Calculated properties

| Compound | Space group | Functional | Result |
|---|---|---|---|
| MgCr3VS8 | R3m | DFT (r2SCAN) | a 7.086 Å; c lattice constant 16.82 Å; ρ_calc 3.322 g/cm^3; mean nearest-neighbor separation 2.331 Å |
| Y2CoNi3Si4 | P-4m2 | DFT (PBEsol) | a 3.886 Å; c lattice constant 9.502 Å; ρ_calc 6.077 g/cm^3; mean nearest-neighbor separation 2.432 Å; smallest first-neighbour distance of yttrium 2.976 Å; d_max from Y to its first coordination shell 3.081 Å |